* amorphous Ta2O5 with 4.7 OH per nm², reaction O-H* + Hf(NEtMe)4 → O-Hf(NEtMe)3* + HNEtMe (Hf(NEtMe)4 = tetrakis(ethylmethylamido)hafnium), 1.27 nm² cell, gas at 10 Pa: transition-state theory on ωB97M-V//r2SCAN+rVV10 (remark: r2SCAN+rVV10 missed its lab check on sticking probabilities; an upper limit; crowded by its periodic images; no saddle was found; one patch of a glass that a learned potential made; the slab has a lower form) log10 of the site-normalized net reaction rate in s⁻¹ at 150 °C, with competing channels neglected 4.1, log10 of the site-normalized net reaction rate in s⁻¹ at 250 °C, with competing channels neglected 4.1, log10 of the site-normalized net reaction rate in s⁻¹ at 350 °C, with competing channels neglected 4.0, log10 of the site-normalized net reaction rate in s⁻¹ at 450 °C, with competing channels neglected 4.0
* the gas-phase dissociative ionization e⁻ + TeI3 → TeI2⁺ + I + 2 e⁻: PBE0-D3(BJ)//ωB97X-D3(BJ) (remark: not checked against measurements) thermochemical threshold at 0 K 8.90 eV
* L12 MgAg3: r2SCAN+SOC (remark: not checked against measurements) λ 0.201, transport lambda from the Eliashberg transport spectral function, 2∫α²_trF(ω)/ω dω 0.212, logarithmically averaged phonon energy ħω_log 12.8 meV
* θ-Al2O3, H-H pair (H_{i}–H_{i}), charge 0, Cs symmetry, atom: the other of the defect's two H, with 1 H and 2 Al as neighbours: r2SCAN meta-GGA on-site IFC along the stiffest principal axis (rest of the lattice fixed) 37.7 eV/Å², middle eigenvalue of the on-site force-constant matrix with all other atoms held fixed 4.11 eV/Å², on-site force constant along the softest direction (all other atoms fixed) 3.25 eV/Å², harmonic zero-point energy difference (H minus D) 81 meV
* HF adsorbed on diamond(111), with one H on each top C atom, coverage 1.14 per nm², intact: HSE06-D3//r2SCAN+rVV10 (remark: not checked against measurements) adsorption energy (negative if bound) -0.11 eV
* one Sr atom on suspended single-layer 1H-WS2 containing one W vacancy, where the atom settles on the sheet: r2SCAN+rVV10 (remark: this method missed its lab check) d⊥ from the sheet mid-plane 3.34 angstrom
* gas-phase ion-pair formation e⁻ + SiMe3(NCO) → SiMe3⁺ + NCO⁻ + e⁻: CCSD(T)//ωB97X-D3(BJ) (remark: not checked against measurements) thermochemical threshold at 0 K 8.07 eV
* cubic Y2O3, F-F pair (FO–FO), most stable geometry for each charge state: r2SCAN meta-GGA (remark: the supercell may bias an open shell's anisotropy; not checked against measurements) min eig(Pij), elastic dipole tensor, q = -1, EF − E_VBM = 0 (positive for expansion) 7.7 eV, intermediate principal value of the force dipole tensor (elastic dipole, positive for dilation of the crystal) in the -1 charge state, EF at the valence band top 9.7 eV, highest principal component of the elastic dipole tensor, P_max (charge state -1, Fermi level at the valence band maximum, positive for expansion of the host) 10.7 eV
* gaseous WCl2, name: tungsten dichloride: binary-encounter-Bethe (BEB) theory on Hartree-Fock orbitals with an ωB97M-V threshold (remark: not checked against measurements; Hartree-Fock's electronic state may differ from DFT's; a ground state's spin is unsure) peak electron-impact TICS 11.3 Å², electron energy at the ionization cross section maximum 68 eV
* F-atom loss on electron ionization of gaseous SiH2FCl (products: SiH2Cl⁺ + F + 2 e⁻): r2SCAN-D4//ωB97X-D3(BJ) (remark: not checked against measurements) thermochemical threshold at 0 K 14.46 eV
* amorphous indium gallium zinc oxide with an atomic ratio of In:Ga:Zn = 3:1:2, Zn atom (bonded to 4 O; 3.15 Å from the defect) at interstitial H (charge -1; as a hydroxyl; nearest metals Zn at 2.4 Å, Zn at 2.4 Å, Zn at 2.6 Å, In at 2.6 Å and In at 2.7 Å): r2SCAN meta-GGA (remark: not checked against measurements; a learned potential made the glass; it may ionize in a larger cell; metals trap two of the electrons, and in HSE06 such forms are almost never as stable as charge +1; without the cell's charged background, about 0.2 eV higher per unit of positive charge; with the core hole its sign may differ) Zn 1s binding energy shift without final-state effects, relative to the Zn average in the defect-free film -0.43 eV, initial-state ΔBE(Zn 1s) vs. the same atom without the defect 0.02 eV
* gaseous AlClI⁻, singlet, anion of: chloroiodoaluminium: ωB97X-D3(BJ) net atomic charge of aluminum in the Hirshfeld scheme -0.12 e, net atomic charge of chlorine in the Hirshfeld scheme -0.41 e, net atomic charge of iodine in the Hirshfeld scheme -0.47 e